{"formula": "amorphous HfO₂ with 6.7×10¹⁴ OH/cm²", "case": "trichloro(cyclopentadienyl)hafnium adsorbed on a full inhibitor layer of aniline (bound by aniline + OH* → C6H6N* + H2O; 4.2 per nm²), less one molecule per cell,, 1.19 nm² slab cell, gas phase at 10 Pa", "xc": "transition-state theory on optB88-vdW//r2SCAN+rVV10", "remark": "not checked against measurements; one patch of a glass that a learned potential made; with estimated vibrations", "log10 of the fractional coverage of physisorbed or chemisorbed intact molecules in equilibrium with the gas at 250 °C, not counting reactions": -5.6}